Simulation summary

silicon-I, Re at an interstitial site (Re_{i}), charge 0, spin 1/2, about D2 symmetry, nucleus: Si with 4 Si at 2.35 to 2.36 Å, 4.5 Å from the atom with the most spin, mean of 4 alike, the higher in isotropic coupling's size of 2 such | r2SCAN on HSE06 geometries (remark: sensitive to the k-mesh) | N↑ − N↓ in the atom's Voronoi cell 0.008 electrons
monoclinic hafnium oxide (P21/c), substitutional Cr on the Hf site (CrHf), charge +1, spin 1/2, about C1 symmetry, nucleus: Cr with 6 O at 1.64 to 2.22 Å, part of the defect and with the most spin | r2SCAN on HSE06 geometries | N↑ − N↓ in the atom's Voronoi cell 1.153 electrons
4H-silicon carbide, defect pair of substitutional B on the Si site and substitutional O on the C site (BSi–OC), 4H polytype, charge 0, spin 1/2, on the hexagonal site of C and the quasi-cubic site of Si, about Cs symmetry, nucleus: Si with 4 C at 1.88 to 1.92 Å, 2.63 Å from the atom with the most spin | PBEsol on HSE06 geometries | N↑ − N↓ in the atom's Voronoi cell 0.037 electrons
β-silicon nitride, defect pair of substitutional Ti on the Si site and a N vacancy (TiSi–VN), charge 0, spin 1/2, on the N site with 3 Si at a mean 1.73 Å, about Cs symmetry, nucleus: Si with 3 N at 1.73 to 1.77 Å, 2.66 Å from the atom with the most spin | r2SCAN on HSE06 geometries | N↑ − N↓ in the atom's Voronoi cell 0.111 electrons